Computed values

| crystal | system | method | remark | mean polar displacement of Ti along a [Å] | mean polar displacement of Ti along b [Å] | mean polar displacement of Ti along c [Å] |
|---|---|---|---|---|---|---|
| rutile-phase TiO2 containing 2 Ga in place of Ti and 1 vacant O site per 8 formula units | lowest arrangement found, stress-free, space group Cm, the ideal rutile cell's axes a ≤ b | LDA | not checked against measurements; functionals disagree on whether it's polar; undoped rutile TiO2 comes out much too soft; includes local shifts around the defects | 0.058 | 0.058 | 0.071 |
| Be/W co-substituted rutile TiO2 (1 Be and 1 W per 8 f.u., each replacing one Ti) | lowest arrangement found, stress-free, space group P1, the ideal rutile cell's axes a ≤ b | r²SCAN+rVV10 | not checked against measurements; the rutile cell is partly reconstructed; undoped rutile TiO2 comes out much too soft; includes local shifts around the defects | 0.054 | 0.010 | 0.082 |